Calculations on interstitial F in amorphous In-Ga-Zn oxide (In:Ga:Zn = 1:1:2) (charge -1, as a fluoride ion, with F bonded to Zn at 2.00 Å, Ga at 2.10 Å, Zn at 2.14 Å) with r²SCAN (remark: a learned potential made the glass) yield an ω_max of the defect (harmonic, host fixed) of 385 cm⁻¹ and a net atomic charge of that F from Bader analysis of -0.79 e.